With DFT (r2SCAN), we obtain for SrPbLu2O6 (space group R3) a density of 8.42 g/cm³ and a cohesive energy of 5.87 eV/atom.